Calculated properties

1. o-hafnium dioxide [Pca2_1], Hf-vacancy-assisted migration of Hf-site Ti, path: the lowest for long-range travel along one line, charge -4: r2SCAN (remark: a rival form or path lies close; not checked against measurements) lowest principal value of the migration dipole tensor, P_saddle − ⟨P_ground⟩ with the ground state averaged over its orientations (positive when it dilates the lattice) -13.9 eV, ΔP2 (ΔP1 ≤ ΔP2 ≤ ΔP3), principal values of the saddle-point elastic dipole minus the orientation-averaged ground-state dipole, positive = expansive -11.4 eV, ΔP_max, largest principal elastic dipole of the transition state after subtracting the orientation-averaged ground-state dipole (positive for dilatation of the crystal) 7.8 eV
2. 4H-SiC [P63mc], Hf migration by the interstitial mechanism, path: the lowest for long-range travel within one plane, charge +4: HSE06 (remark: a rival form or path lies close; not checked against measurements) lowest principal value of the migration dipole tensor, P_saddle − ⟨P_ground⟩ with the ground state averaged over its orientations (positive when it dilates the lattice) -21.9 eV, ΔP2 (ΔP1 ≤ ΔP2 ≤ ΔP3), principal values of the saddle-point elastic dipole minus the orientation-averaged ground-state dipole, positive = expansive -9.7 eV, ΔP_max, largest principal elastic dipole of the transition state after subtracting the orientation-averaged ground-state dipole (positive for dilatation of the crystal) 37.2 eV
3. diamond cubic silicon, diffusion of interstitial Pd, path: the lowest for long-range travel, charge 0: r2SCAN (remark: this method missed its lab check) lowest principal value of the migration dipole tensor, P_saddle − ⟨P_ground⟩ with the ground state averaged over its orientations (positive when it dilates the lattice) 1.6 eV, ΔP2 (ΔP1 ≤ ΔP2 ≤ ΔP3), principal values of the saddle-point elastic dipole minus the orientation-averaged ground-state dipole, positive = expansive 4.0 eV, ΔP_max, largest principal elastic dipole of the transition state after subtracting the orientation-averaged ground-state dipole (positive for dilatation of the crystal) 4.0 eV